Computed values

BaSr3F4I4, sheet by DFT-PBEsol (remark: doubtful: the cell and its end members may not have kept one structure) => mixing energy relative to isostructural SrFI and BaFI sheets 8.249 meV per atom
ordered Ba<sub>0.5</sub>Sr<sub>0.5</sub>FI, freestanding sheet by MACE-MPA-0 (machine-learned potential) (remark: doubtful: the cell and its end members may not have kept one structure) => mixing energy relative to isostructural SrFI and BaFI sheets 8.206 meV per atom